Simulation summary

| Crystal | Space group | Case | Method | Remark | Highest zone-center phonon frequency [cm⁻¹] |
|---|---|---|---|---|---|
| Ti-Rh-In compound TiRh₂In | P4/mmm, #123 | - | DFT-PBEsol | without LO-TO splitting | 271 |
| Ti3Co2Cu | P4/mmm | +1.5% biaxial strain in the (001) plane | DFT-PBEsol | without LO-TO splitting | 292 |
| HfZrRu₂P₂ (hafnium zirconium ruthenium phosphide) | P4̄m2, #115 | - | DFT-PBEsol | without LO-TO splitting | 271 |
| cristobalite-type BAsO₄ | I4̄, #82 | -2.4% (110) biaxial strain | PET-MAD-S 1.6 (machine-learned potential) | without LO-TO splitting | 969 |
| La-Au-Zn compound La₄Au₃Zn | P4/mmm, #123 | at 8 gigapascals | DFT-PBEsol | without LO-TO splitting | 144 |
| In₂Al₂As₃Sb | R3m, #160 | +2% axial strain in the [11̄00] direction | PET-OMat-S (machine-learned potential) | without LO-TO splitting | 340 |
| CaBaTi₂O₆ (calcium barium titanium oxide) | Amm2, #38 | - | PET-OMAD-S (machine-learned potential) | without LO-TO splitting | 780 |
| Ba₂SrCu₃O₆ (barium strontium copper oxide) | C2/m, #12 | +0.8% (100) biaxial strain | DFT-r2SCAN | without LO-TO splitting | 443 |
| RaS2 | C2/c | +0.8% biaxial strain in the (001) plane | DFT-HSE06 | without LO-TO splitting | 492 |
| Cs₂SeCl₄Br₂ | I4/mmm, #139 | +3% biaxial (001) strain at constant perpendicular cell length | DFT-r2SCAN | without LO-TO splitting | 257 |
| CdZn3Se3Te | Cm | +1.5% uniaxial strain along [001] | Stillinger-Weber (force field) | without LO-TO splitting | 318 |
| SiSn | Cm | - | PET-OMat-S (machine-learned potential) | without LO-TO splitting | 437 |
| In₃Ga₃As₄P₂ | P3m1, #156 | - | DFT-PBEsol | without LO-TO splitting | 347 |
| CsLiMnTe2 | I-4m2 | -1.6% biaxial strain in the (001) plane | DFT-PBEsol | not the ground state; without LO-TO splitting | 334 |
| Zr₃NiO (zirconium nickel oxide) | Cmcm, #63 | +1.5% (010) biaxial strain | DFT-PBEsol | without LO-TO splitting | 424 |
| BaAg₂VS₄ (barium silver vanadium sulfide) | I222, #23 | - | DFT-r2SCAN | without LO-TO splitting | 420 |